{"compound": "substitutional Au at the Σ5(210)[001] symmetric tilt grain boundary in fcc Cu", "system": "one Au atom per 0.14 nm² of GB area, tension normal to the GB at 0 K, lateral lattice parameters fixed, 30-site bicrystal, minimum width 3.6 Å, GB spacing 12 Å", "method": "r²SCAN", "remark": "not checked against measurements; usually a few % past an instability", "peak normal stress σ_max in an ab initio tensile test [GPa]": 19.3}